Simulation summary

At the PBEsol level, the band of the O-H stretch of hydrogen-bonded OH bonded to Si (the lower in wavenumber of 2 such; one mode per cell) at the reacting site after the step O-MoCl4* + H2O → O-MoCl3(OH)* + HCl (earlier: MoCl5 binds at O-H and loses Cl as HCl) on α-cristobalite SiO2(101) with 4.9 single silanols per nm² (1.6 nm² cell) (remark: such values missed their lab check in r2SCAN+rVV10; the product may have lower forms) shows a vibrational frequency in the harmonic approximation of 3304 cm-1.
According to r²SCAN, an H atom (neighbours Ga at 1.55 Å (which has 3 O), Ga at 2.13 Å (3 O); nearest O at 2.69 and 2.76 Å) at an O vacancy holding one H (charge -1; as H on metal; the missing O was bonded to 3 Ga; nearest metals Ga at 1.6 Å, Ga at 2.1 Å, Ga at 2.2 Å, Zn at 3.2 Å and Ga at 3.6 Å) in amorphous GaZnO_x (Ga/Zn = 5/1) (remark: such values missed their lab check, which had only other elements; a learned potential made the glass; metals trap two of the electrons) has a nuclear quadrupole coupling constant C_Q of ²H of 0.084 MHz and an EFG asymmetry parameter η of 0.10.
According to HSE06 ΔSCF on r2SCAN+rVV10 geometries, an F atom (in C5HF6O2; bonded to C; one of 6 alike) of reacted hexafluoroacetylacetone (enol) (split into C5HF6O2 (on Zr) and H (on O)) on hydroxylated monoclinic ZrO2(-111), with 4.5 bridging OH per nm² (coverage 0.75 per nm²) (remark: not checked against measurements; other products may be lower) has a core-level F 1s binding-energy shift relative to F bonded to C in gaseous Hhfac, a mean over 6 such atoms of -1.20 eV.
According to HSE06, the hydrogen-yttrium pair (H(i)–Y(Al)) in corundum (Al2O3) (most favourable atomic arrangement for each defect charge) (remark: not checked against measurements) has a relaxation volume ΔV_rel of the -1 charge state, Fermi energy at the valence band edge of 18.2 Å³, a relaxation volume in charge state -1 with the Fermi level at the conduction band minimum of 10.0 Å³, a ∂E^f/∂ε_biax, (001) plane, tensile ε > 0, q = -1, EF = VBM of -652 meV/% and a strain sensitivity of the charged-state formation energy at the VBM, q = -1, uniaxial tensile stress along [100], signed per unit tensile strain of -228 meV/%.
At the PBEsol + non-self-consistent spin-orbit coupling on rescaled r2SCAN geometries level, an isolated [10-10] nanowire with a diameter of 0.77 nm, made of Re [P6_3/mmc, hexagonal] (15 atoms per period) shows a g(EF), electronic density of states per atom at the Fermi level of 0.896 states/(eV atom).
According to optB88-vdW//rev-vdW-DF2, CH2OH* dissociation to CHOH* and H* on C54-phase TiSi2(131) with mixed Si/Ti termination (indexed with a < b < c) (remark: the same calculation in rev-vdW-DF2 missed its lab check) has an activation energy from the adsorbed reactant of 0.98 eV.
At the r²SCAN level, an O atom (bonded to 1 In and 2 Ga; 2.34 Å from the defect) at an O vacancy holding two H (charge +2; as one H on metal and a hydroxyl; the missing O was bonded to 1 In and 2 Ga; nearest metals Ga at 1.8 Å, Ga at 1.9 Å, In at 2.3 Å, Ga at 3.1 Å and Ga at 3.3 Å) in amorphous InGaO_x (In/Ga = 1/5) (remark: not checked against measurements; a learned potential made the glass; without the cell's charged background, about 0.2 eV higher per unit of positive charge; with the core hole its sign may differ) shows an initial-state O 1s core-level binding energy shift relative to the O average in the defect-free film of 0.41 eV and an O 1s binding energy shift in the initial-state approximation, relative to the same atom without the defect of 0.42 eV.
At the r²SCAN level, an Al vacancy near the Si3N4/Al0.25Ga0.75N interface, polar faces of Al0.25Ga0.75N (5.8 Å into the Al0.25Ga0.75N from interface 1, the metal face, (0001), of Al0.25Ga0.75N against Si3N4, site bonded to 4 N) (remark: one site in one model; the same calculation in HSE06 missed its lab check) shows a 0/-1 CTL relative to the Al0.25Ga0.75N VBM of 1.19 eV and a -1/-2 CTL relative to the Al0.25Ga0.75N VBM of 1.17 eV.
At the HSE06 on r2SCAN geometries level, an In atom (bonded to 6 O; to 5 O without the defect; 3.89 Å from the defect) at an O vacancy with one H 2.2 Å away (charge -1; as H on metal; the missing O was bonded to 1 In, 1 Ga and 2 Zn; the metals nearest to the vacant site are Ga at 1.7 Å, Zn at 1.8 Å, Zn at 2.3 Å, In at 2.4 Å and Zn at 2.9 Å) in amorphous InGaZnO4 cooled from the melt at 3 K/ps (remark: such values missed their lab check, which had only other elements; a learned potential made the glass; metals trap two of the electrons, and in HSE06 such forms are almost never as stable as charge +1) shows a ¹¹⁵In quadrupolar coupling constant C_Q of 335 MHz.
At the harmonic transition-state theory on RPBE//rev-vdW-DF2 level, the surface reaction CHCCCHCHO_ads → CHCCCHCO_ads + H_ads on single-crystal Ir(100) shows a log10 k_fwd (s⁻¹) at 200 °C of 9.5, a log10 k_fwd (s⁻¹) at 300 °C of 10.2, a log10 k_fwd (s⁻¹) at 400 °C of 10.8 and a log10 kb (s⁻¹ per site, unit coverages) at 300 °C of 4.6.
According to HSE06 ΔSCF on r2SCAN+rVV10 geometries, an N atom (bonded to 3 H, and to Hf of the surface; donating an H bond to F) of intact adsorbed NH3 on fluorinated monoclinic HfO2(-111), with 18.3 F per nm² (coverage 0.76 per nm²) (remark: its lab check passed, but had no case like this; the surface is metastable, as it has a lower form; a bond of the surface opens) has a BE(N 1s) relative to E_vac of the surface prior to adsorption (single-line experimental calibration) of 406.96 eV.
At the r2SCAN with HSE06 band edges level, Mn on Mg's site in MgZnO2 [Pmc21] (an ordered alloy) (remark: this method missed its lab check) shows a lowest stable charge state q of 0.00 e.